[GGA-PBEsol] Sn2GaFe3 in P6/mmm, neutral point defect V_Sn, supercell size: 36 atoms: net spin moment of the cell = 0.000 μB, largest spin moment on one atom = 1.950 μB
[HSE] Ac2S2Te in P-3m1: calculated smallest direct gap = 3.385 eV, hole mass (harmonic mean over directions) = 0.515 m_e